Relaxed structures from a DFT study of the aqueous cleavage of the Si-N bond of Si(OH)3-NHSiH3 (a cluster model of silicon nitride) by H3PO4; 2 further explicit waters

They can include metastable forms and fragments. Learned potentials proposed many of the starting structures.

The reactants' complex (14 H, 1 N, 9 O, 1 P and 2 Si atoms, singlet), relaxed in B3LYP-D4 in a continuum of water:
27
pbc="F F F"
O 2.903 -1.501 1.972
Si 1.782 -0.632 1.187
O 2.562 0.192 0.046
O 0.833 0.161 2.214
N 0.648 -1.778 0.314
Si -0.405 -2.915 1.294
O -1.331 1.245 1.335
P -1.884 0.92 -0.024
O -1.034 0.004 -0.883
O -3.324 0.263 0.227
O -2.256 2.232 -0.835
O -0.163 3.524 -1.763
O 1.138 1.112 -2.002
H 2.712 -1.87 2.848
H 2.083 0.569 -0.747
H -0.019 0.608 1.887
H -0.015 -1.154 -0.242
H -0.909 -3.924 0.344
H -1.476 -2.074 1.854
H 0.458 -3.501 2.337
H -0.335 3.952 -2.616
H 0.289 0.667 -1.738
H 1.176 -2.313 -0.392
H -1.469 2.751 -1.199
H 0.425 2.758 -1.967
H -3.768 -0.049 -0.58
H 1.376 0.753 -2.871

The products' complex (14 H, 1 N, 9 O, 1 P and 2 Si atoms, singlet), relaxed in B3LYP-D4 in a continuum of water:
27
pbc="F F F"
O 0.381 -1.566 -0.91
Si 0.706 -1.701 0.678
O 2.279 -1.853 1.044
O 0.013 -3.061 1.247
N -2.178 0.894 -1.236
Si -3.012 -0.734 -1.173
O 0.405 1.544 3.032
P 0.076 1.198 1.503
O -1.313 1.693 1.248
O 0.066 -0.399 1.478
O 1.178 1.69 0.599
O 3.596 0.473 0.808
O 0.607 0.908 -1.944
H 0.531 -0.704 -1.376
H 2.851 -1.041 0.956
H -0.913 -3.239 1.024
H -1.245 0.867 -1.703
H -2.66 -1.438 -2.418
H -4.453 -0.427 -1.087
H -2.517 -1.408 0.037
H 1.314 1.327 3.304
H 1.196 1.174 -2.665
H -1.967 1.269 -0.268
H 4.078 0.559 -0.028
H -2.732 1.606 -1.73
H 2.779 1.023 0.699
H 0.933 1.347 -1.119

An intermediate (14 H, 1 N, 9 O, 1 P and 2 Si atoms, singlet), relaxed in B3LYP-D4 in a continuum of water:
27
pbc="F F F"
O 1.447 1.196 -0.546
Si -0.199 1.125 -0.311
O -0.937 -0.356 -0.487
O -1.116 2.509 -0.227
N -0.321 1.31 -2.285
Si 0.802 0.297 -3.272
O 1.812 -0.534 1.997
P 0.656 0.344 2.634
O -0.37 -0.645 3.32
O -0.105 1.029 1.475
O 1.232 1.267 3.637
O 1.024 -2.287 0.198
O -2.194 -1.579 1.647
H 2.015 1.014 0.217
H -1.404 -0.729 0.294
H -1.295 2.811 0.675
H -0.17 2.301 -2.512
H 1.019 -0.99 -2.591
H 0.146 0.076 -4.581
H 2.052 1.058 -3.45
H 1.534 -1.245 1.335
H -1.064 -1.039 2.714
H -1.297 1.13 -2.546
H 0.357 -1.746 -0.279
H 1.714 -2.475 -0.457
H -2.237 -2.544 1.546
H -3.1 -1.299 1.857
